mBEEF gives InSbSe2 (R-3m) a calculated energy separation between the highest filled and lowest empty states of 0.000 eV.

optB88-vdW predicts that Cd4 Hg4 S5 Te3 (Pm, no. 6) has a calculated energy separation between the highest filled and lowest empty states of 0.000 eV.

HSE06 gives a platinum substitutional on arsenic in niobium arsenide (I4<sub>1</sub>md, no. 109) (on 1 of 18 sublattice sites) a calculated energy separation between the highest filled and lowest empty states of 0.000 eV.

LDA gives a nitrogen substitutional on selenium (site 5 of 5) in S1 Se1 Zr1 (P3m1, no. 156) (on 1 of 15 sublattice sites) a calculated energy separation between the highest filled and lowest empty states of 0.000 eV.

HSE12s predicts that Cd substituting for V in BaV2P4O14 (P-1) (1 in 4) has a calculated energy separation between the highest filled and lowest empty states of 1.913 eV, a total spin moment per cell of 5 Bohr magnetons and a largest local spin magnetic moment μ<sub>spin</sub> of 1.646 Bohr magnetons.

LDA predicts that the neutral oxygen interstitial in Pb1 Se4 Sn3 (Cmmm, no. 65) (supercell size: 32 atoms) has a calculated energy separation between the highest filled and lowest empty states of 0.000 eV.

PBEsol predicts that a neutral germanium vacancy defect (site 2 of 2) in Ge1 Pt2 Si1 Ti2 (R3m, no. 160) (supercell size: 48 atoms) has a calculated energy separation between the highest filled and lowest empty states of 0.000 eV.

HSE06 gives a neutral Pb-on-Te antisite in Pb2CdSTe2 (P-3m1) (24-atom cell) a calculated energy separation between the highest filled and lowest empty states of 0.000 eV.

DD-RSH-CAM predicts that the neutral fluorine interstitial in Ca1 Ga4 O8 Sr1 (Imm2, no. 44) (supercell size: 28 atoms) has a calculated energy separation between the highest filled and lowest empty states of 5.356 eV, a total spin moment per cell of 1 Bohr magnetons and a largest local spin magnetic moment μ<sub>spin</sub> of 0.883 Bohr magnetons.

r2SCAN gives a gold substitutional on cadmium in Cd1 F7 Tl1 Zr1 (Cmcm, no. 63) (on 1 of 4 sublattice sites) a calculated energy separation between the highest filled and lowest empty states of 1.259 eV.

r2SCAN gives Cd2 S3 Te1 Zn2 (P3m1, no. 156) a calculated energy separation between the highest filled and lowest empty states of 0.042 eV.

HSE06 gives Fe substituting for Tc in LiCa2TcH6 (Fm-3m) (1 in 4) a calculated energy separation between the highest filled and lowest empty states of 1.641 eV, a total spin moment per cell of 1 Bohr magnetons and a largest local spin magnetic moment μ<sub>spin</sub> of 0.869 Bohr magnetons.

HSE06 predicts that a platinum substitutional on manganese in Ca2 Mn1 O6 Sb1 (P2<sub>1</sub>/m, no. 11) (on 1 of 4 sublattice sites) (remark: not the ground state) has a calculated energy separation between the highest filled and lowest empty states of 0.000 eV, a total spin moment per cell of 13 Bohr magnetons and a largest local spin magnetic moment μ<sub>spin</sub> of 3.847 Bohr magnetons.

ωB97X gives a neutral fluorine vacancy defect (site 1 of 2) in CaIrO3-type sodium zinc fluoride (supercell size: 30 atoms) a calculated energy separation between the highest filled and lowest empty states of 5.144 eV and a largest local spin magnetic moment μ<sub>spin</sub> of 0.124 Bohr magnetons.

PBEsol gives As7 In8 Sb1 (I-42m, no. 121) a calculated energy separation between the highest filled and lowest empty states of 0.000 eV.

DD-r²SCANH gives a gold substitutional on zirconium in Ruddlesden-Popper Ba<sub>2</sub>ZrO<sub>4</sub> (I4/mmm, no. 139) (on 1 of 5 sublattice sites) a calculated energy separation between the highest filled and lowest empty states of 2.645 eV, a total spin moment per cell of 1 Bohr magnetons and a largest local spin magnetic moment μ<sub>spin</sub> of 0.434 Bohr magnetons.